Simulation summary

1. MgEu (Pm-3m): PBE a-axis lattice constant 4.000 angstrom, crystallographic density Dx 4.574 g/cm³, mean NN distance 3.464 angstrom, separation of the closest pair of atoms 3.464 angstrom
2. TaWMo2P4 (Pmm2), under -0.8% of biaxial strain in the (001) plane (on the ordered crystal's own axes): PBE a-axis lattice constant 3.201 angstrom, lattice constant b 3.234 angstrom, c lattice constant 11.42 angstrom
3. NbTa (Cmmm): PBEsol a-axis lattice constant 3.272 angstrom, lattice constant b 4.648 angstrom, c lattice constant 4.629 angstrom, crystallographic density Dx 12.92 g/cm³, mean NN distance 2.834 angstrom, separation of the closest pair of atoms 2.834 angstrom
4. CuAl3 (P4/mmm): PBEsol a-axis lattice constant 2.773 angstrom, c lattice constant 7.607 angstrom, crystallographic density Dx 4.101 g/cm³, mean NN distance 2.636 angstrom, separation of the closest pair of atoms 2.590 angstrom